Compound, Method, Calculated minimum direct band gap [eV]
double perovskite La2MgGeO6, HSE06 hybrid DFT, 6.10